Computed values

C₂₀H₂₀Br₂CuN₄O₄ [P-1] | r2SCAN+rVV10 | ⟨V_Bader⟩(N) 11.2 Å3 | ⟨V_Bader⟩(H) 6.0 Å3 | ⟨V_Bader⟩(Cu) 12.5 Å3 | ⟨V_Bader⟩(C) 9.4 Å3 | ⟨V_Bader⟩(O) 16.2 Å3 | ⟨V_Bader⟩(Br) 38.3 Å3
Y2ZnGa8 [P4/mmm] | DFT (r2SCAN) | ⟨V_Bader⟩(Y) 15.4 Å3 | ⟨V_Bader⟩(Zn) 14.4 Å3 | ⟨V_Bader⟩(Ga) 20.5 Å3
Rh₃Co₃V₂ [Pmmm] | DFT (r2SCAN) | ⟨V_Bader⟩(V) 9.2 Å3 | ⟨V_Bader⟩(Co) 11.4 Å3 | ⟨V_Bader⟩(Rh) 15.7 Å3
InZn₃Sr₂ [Fmmm] | DFT (r2SCAN) | ⟨V_Bader⟩(Sr) 20.9 Å3 | ⟨V_Bader⟩(Zn) 27.1 Å3 | ⟨V_Bader⟩(In) 36.4 Å3
C₂₀O₂I₂F₈ [P2₁/c] | r2SCAN+rVV10 | ⟨V_Bader⟩(C) 8.6 Å3 | ⟨V_Bader⟩(O) 16.8 Å3 | ⟨V_Bader⟩(I) 39.9 Å3 | ⟨V_Bader⟩(F) 14.9 Å3
WMg₃N₃ [Cmcm] | DFT (r2SCAN) | ⟨V_Bader⟩(Mg) 4.9 Å3 | ⟨V_Bader⟩(W) 19.5 Å3 | ⟨V_Bader⟩(N) 15.4 Å3
InAu₂Ca₂ [P4/mbm] | DFT (r2SCAN) | ⟨V_Bader⟩(Ca) 13.8 Å3 | ⟨V_Bader⟩(Au) 31.4 Å3 | ⟨V_Bader⟩(In) 31.2 Å3
Sc₆CSe₅ [C2/m] | DFT (r2SCAN) | ⟨V_Bader⟩(Sc) 11.1 Å3 | ⟨V_Bader⟩(C) 19.9 Å3 | ⟨V_Bader⟩(Se) 28.8 Å3
CoGeAsO₆ [C2/c] | r2SCAN+U | ⟨V_Bader⟩(Co) 8.0 Å3 | ⟨V_Bader⟩(Ge) 5.9 Å3 | ⟨V_Bader⟩(As) 5.7 Å3 | ⟨V_Bader⟩(O) 11.1 Å3
Au₄Pd₅Fe [P4/mmm] | DFT (r2SCAN) | ⟨V_Bader⟩(Fe) 10.4 Å3 | ⟨V_Bader⟩(Pd) 15.5 Å3 | ⟨V_Bader⟩(Au) 17.4 Å3
Ni₅Sb [Cmme] | DFT (r2SCAN) | ⟨V_Bader⟩(Ni) 11.1 Å3 | ⟨V_Bader⟩(Sb) 16.0 Å3
Ca2Pt2ZnAl [Ibam] | DFT (r2SCAN) | ⟨V_Bader⟩(Ca) 14.6 Å3 | ⟨V_Bader⟩(Pt) 36.7 Å3 | ⟨V_Bader⟩(Zn) 14.5 Å3 | ⟨V_Bader⟩(Al) 7.3 Å3
Ba₂GaO₇H₇ [C2/c] | DFT (r2SCAN) | ⟨V_Bader⟩(Ba) 24.4 Å3 | ⟨V_Bader⟩(Ga) 7.2 Å3 | ⟨V_Bader⟩(O) 16.1 Å3 | ⟨V_Bader⟩(H) 2.5 Å3
C₁₅H₁₄O₃ [Pc] | r2SCAN+rVV10 | ⟨V_Bader⟩(C) 9.9 Å3 | ⟨V_Bader⟩(H) 6.1 Å3 | ⟨V_Bader⟩(O) 15.1 Å3
Ru₅TaHf₄ [P4/mmm] | DFT (r2SCAN) | ⟨V_Bader⟩(Hf) 12.8 Å3 | ⟨V_Bader⟩(Ta) 13.8 Å3 | ⟨V_Bader⟩(Ru) 20.2 Å3
MnN₂H₆F₂ [C2/m] | r2SCAN+U+rVV10 | ⟨V_Bader⟩(Mn) 10.4 Å3 | ⟨V_Bader⟩(N) 15.4 Å3 | ⟨V_Bader⟩(H) 3.0 Å3 | ⟨V_Bader⟩(F) 15.1 Å3